Calculated properties

We ran r²SCAN on cubic RbPaO3 in Pm-3m and found that its magnetic moment is 0.00 μB per atom.
We ran r²SCAN on rhombohedral B6C in R-3m and found that its calculated band-gap energy is 0.00 eV.
When Na2CdTe2 in Ibam is calculated with G0W0@r2SCAN (with r2SCAN's spin-orbit coupling added), the calculated minimum direct band gap (G0W0+SOC) is 2.60 eV and the calculated Eg,dir − Eg (G0W0+SOC) is 0.00 eV.
We ran r²SCAN on the neutral yttrium vacancy (V_Y) in rhombohedral Y3MnNi8 in R3m (Y-rich regime) and found that its formation enthalpy is 1.21 eV.